BaCaN2Zn [I4mm] by r2SCAN+SOC (remark: doubtful) => mean electron effective mass 0.59 electron masses
BeS4Zn3 [P-43m] by AM05+U => mean electron effective mass 0.47 electron masses
As2Au3Ba6P [Immm] by r²SCAN (remark: doubtful) => mean electron effective mass 0.17 electron masses
Cl6CsV [F-43m] by LDA (remark: doubtful) => mean electron effective mass 5.36 electron masses
IrPS3Se [C2/m] by rev-vdW-DF2 (remark: doubtful) => mean electron effective mass 0.50 electron masses
AZTS [Pmc2_1] by PBEsol+D3 (remark: doubtful: the gap is so narrow that the bands may be inverted) => mean electron effective mass 0.09 electron masses
Sr4Zn4Bi3AsF4 [I4mm] by r²SCAN (remark: doubtful: the gap is so narrow that the bands may be inverted) => mean electron effective mass 0.17 electron masses
Bi2Sb2STe5 [P2/m], sheet, 1 layer by r2SCAN+rVV10 => mean electron effective mass 0.12 electron masses